Calculated properties

compound & method & remark & bulk-to-shear modulus ratio & v$_l$ [km/s] & transverse elastic wave velocity v$_t$ [km/s] & average acoustic velocity [km/s] & Debye temperature (Θ$_D$) [K] & minimum phonon thermal conductivity [W m⁻¹ K⁻¹] \\
\hline
MgZn2-type NdRe$_2$ & r2SCAN & metallic, and in good metals electrons carry most of the heat & 8.93 & 3.91 & 1.22 & 1.39 & 154 & 0.49 \\